amorphous Si3N4 with 4.3 NH2 and 4.3 NH per nm², reaction N-H* + Hf(NMe2)4 → N-Hf(NMe2)3* + HNMe2 (Hf(NMe2)4 = tetrakis(dimethylamido)hafnium) at a full inhibitor layer of benzotriazole (bound by benzotriazole + NH2* → C6H4N3* + NH3; 3.4 per nm²), 1.16 nm² cell by r2SCAN+rVV10 (remark: not checked against measurements; from a constrained structure, not a true saddle; its edge-sharing tetrahedra may be unusually reactive; one patch of a glass that a learned potential made; the slab has a lower form) → E_TS − E(separated reactants) 3.29 eV, activation barrier from the adsorbed state 4.03 eV, ΔE_TS = E_TS(with inhibitor) − E_TS(without inhibitor), best site on each surface 4.21 eV
Ru(0001) (clean surface), reaction RuCp2 → C10H9Ru* + H* (by C-H scission; RuCp2 = bis(cyclopentadienyl)ruthenium) at a full inhibitor layer of trimethoxy(propyl)silane (bound by Si(nPr)(OMe)3 → SiC6H15O3* + ½ H2; 1.9 per nm²), slab cell with a surface area of 1.57 nm² by rev-vdW-DF2//r2SCAN+rVV10 (remark: not checked against measurements; the inhibitors move aside, over an unknown barrier) → E_TS − E(separated reactants) 0.60 eV, activation barrier from the adsorbed state 1.22 eV, ΔE_TS = E_TS(with inhibitor) − E_TS(without inhibitor), best site on each surface 2.31 eV, adsorbed-product state energy with respect to the isolated reactants -0.02 eV
TiN(111), with a full layer of O in the places of the next N, and H on one O in three, reaction O-H* + Ru(tmm)(CO)3 → O-Ru(CO)3(tmm·H)* (Ru(tmm)(CO)3 = tricarbonyl(trimethylenemethane)ruthenium) at a full inhibitor layer of trimethoxy(propyl)silane (bound by Si(nPr)(OMe)3 + H* → SiC5H13O2* + CH4O; 1.8 per nm²), less one molecule per cell,, 1.62 nm² cell by r2SCAN+rVV10 (remark: not checked against measurements; from a constrained structure, not a true saddle) → E_TS − E(separated reactants) -0.39 eV, activation barrier from the adsorbed state 0.44 eV, ΔE_TS = E_TS(with inhibitor) − E_TS(without inhibitor), best site on each surface -1.23 eV
bare W(110), reaction HfCp(NMe2)3 → C11H22HfN3* + H* (by C-H scission; HfCp(NMe2)3 = (cyclopentadienyl)tris(dimethylamido)hafnium) at a full inhibitor layer of isopropanol (bound by iPrOH → C3H7O* + ½ H2; 4.0 per nm²), less one molecule per cell,, 1.48 nm² cell by rev-vdW-DF2//r2SCAN+rVV10 (remark: not checked against measurements; an unconfirmed saddle) → E_TS − E(separated reactants) 0.51 eV, activation barrier from the adsorbed state 1.13 eV, ΔE_TS = E_TS(with inhibitor) − E_TS(without inhibitor), best site on each surface 3.18 eV
amorphous SiO2 with 4.1 OH per nm², reaction O-H* + Mo(NtBu)2(NMe2)2 → O-Mo(NtBu)2(NMe2)* + HNMe2 (Mo(NtBu)2(NMe2)2 = bis(tert-butylimido)bis(dimethylamido)molybdenum) at a full inhibitor layer of acetic acid (bound by AcOH + OH* → C2H3O2* + H2O; 3.4 per nm²), 1.45 nm² cell by ωB97M-V//r2SCAN+rVV10 (remark: not checked against measurements; an unconfirmed saddle; one patch of a glass that a learned potential made; the slab has a lower form) → E_TS − E(separated reactants) -0.30 eV, activation barrier from the adsorbed state 0.67 eV
hydroxylated ZrO2(-111) in the monoclinic phase, with 4.5 bridging OH/nm², reaction O-H* + HfCl4 → O-HfCl3* + HCl at a full inhibitor layer of butanal (bound by butanal + H* → C4H9O*; 3.0 per nm²), less one molecule per cell,, slab cell with a surface area of 1.33 nm² by optB88-vdW//r2SCAN+rVV10 (remark: not checked against measurements; from a constrained structure, not a true saddle; the true top may be higher) → E_TS − E(separated reactants) -2.24 eV, activation barrier from the adsorbed state 0.45 eV, ΔE_TS = E_TS(with inhibitor) − E_TS(without inhibitor), best site on each surface -0.14 eV
Si52N56H16 supercell representing Si-rich amorphous SiN:H with 13 at% H, reaction Si-N + NH3 → Si-NH2 + H-N of one molecule with one Si-N bond, at one 1.75 Å bond picked for a low transition state, with the attacked Si bonded to 3 N and 1 Si, and the leaving N to 1 H and 2 Si at angles of 109° and 123° to the bond by r2SCAN on r2SCAN+rVV10 geometries (remark: barely checked against measurements; the glass is a bond-switching model; probably about 0.2 eV too low, to judge by coupled cluster on molecules; the attacked bond doesn't fully break) → TS energy (relative to the isolated molecule and bare glass) 0.54 eV, activation energy relative to the molecule's lowest-energy state next to the bond 1.21 eV
Si28B24N54C8H10 model of amorphous SiBCN with 8 at.% hydrogen, reaction Si-C + H2 → Si-H + H-C of one molecule with one Si-C bond, site-averaged over 3 representative bonds by PBE0-D3(BJ) on r2SCAN+rVV10 geometries (remark: barely checked against measurements; the glass is a bond-switching model; this glass's gap and easiest reactions may be those of defects; probably about 0.2 eV too low, to judge by coupled cluster on molecules; many such bonds gave no path) → TS energy (relative to the isolated molecule and bare glass) 2.91 eV, activation energy relative to the molecule's lowest-energy state next to the bond 1.54 eV
amorphous Ta2O5 with 4.7×10¹⁴ OH/cm², reaction O-H* + Ru(tmm)(CO)3 → O-Ru(CO)3(tmm·H)* (Ru(tmm)(CO)3 = tricarbonyl(trimethylenemethane)ruthenium) at a full inhibitor layer of aniline (bound by aniline + OH* → C6H6N* + H2O; 3.9 per nm²), less one molecule per cell,, slab cell with a surface area of 1.27 nm² by optB88-vdW//r2SCAN+rVV10 (remark: not checked against measurements; one patch of a glass that a learned potential made; the slab has a lower form) → E_TS − E(separated reactants) 0.42 eV, activation barrier from the adsorbed state 1.20 eV, ΔE_TS = E_TS(with inhibitor) − E_TS(without inhibitor), best site on each surface 0.36 eV, adsorbed-product state energy with respect to the isolated reactants -0.74 eV
amorphous HfO2 with 6.7×10¹⁴ OH/cm², reaction O-H* + HfCp2Me2 → O-Hf(C5H5)2Me* + CH4 (HfCp2Me2 = bis(cyclopentadienyl)dimethylhafnium) at a full inhibitor layer of trimethoxy(propyl)silane (bound by Si(nPr)(OMe)3 + H* → SiC5H13O2* + CH4O; 2.5 per nm²), slab cell with a surface area of 1.19 nm² by rev-vdW-DF2//r2SCAN+rVV10 (remark: not checked against measurements; from a constrained structure, not a true saddle; one patch of a glass that a learned potential made) → E_TS − E(separated reactants) 3.35 eV, activation barrier from the adsorbed state 3.96 eV, ΔE_TS = E_TS(with inhibitor) − E_TS(without inhibitor), best site on each surface 3.63 eV
amorphous Al2O3 with 7.2×10¹⁴ OH/cm², reaction O-H* + WCl5 → O-WCl4* + HCl at a full inhibitor layer of bis(dimethylamino)dimethylsilane (bound by SiMe2(NMe2)2 + H* → SiC4H12N* + C2H7N; 1.8 per nm²), slab cell with a surface area of 1.11 nm² by rev-vdW-DF2//r2SCAN+rVV10 (remark: not checked against measurements; one patch of a glass that a learned potential made; the slab has a lower form; the top may be a constrained point on the way into the layer) → E_TS − E(separated reactants) -0.22 eV, ΔE_TS = E_TS(with inhibitor) − E_TS(without inhibitor), best site on each surface 0.99 eV
Co(0001) (clean surface), reaction CoCp2 → C10H9Co* + H* (by C-H scission; CoCp2 = bis(cyclopentadienyl)cobalt), slab cell with a surface area of 0.84 nm² by rev-vdW-DF2//r2SCAN+rVV10 (remark: r2SCAN+rVV10 missed its lab check on barriers) → E_TS − E(separated reactants) -1.05 eV
model native oxide of Cu: Cu2O(100), bridging OH coverage 5.6 per nm², reaction [C2H5O]* + HfCl4 → Cl* + [C2H5O]HfCl3 at a full inhibitor layer of ethanol (bound by EtOH + OH* → C2H5O* + H2O; 5.6 per nm²), slab cell with a surface area of 1.43 nm² by optB88-vdW//r2SCAN+rVV10 (remark: not checked against measurements; a higher saddle may lie on the way; an unconfirmed saddle) → E_TS − E(separated reactants) 0.47 eV, activation barrier from the adsorbed state 0.94 eV
Cu(111) (clean surface), reaction Hf(NMe2)4 → Hf(NMe2)3* + NMe2* (Hf(NMe2)4 = tetrakis(dimethylamido)hafnium) at a full inhibitor layer of 1-hexyne (bound by BuCCH → C6H9* + ½ H2; 6.1 per nm²), slab cell with a surface area of 1.48 nm² by rev-vdW-DF2//r2SCAN+rVV10 (remark: not checked against measurements; a surface atom is drawn up, over an unknown barrier; from a constrained structure, not a true saddle; its electronic state is in doubt) → E_TS − E(separated reactants) 3.58 eV, activation barrier from the adsorbed state 3.98 eV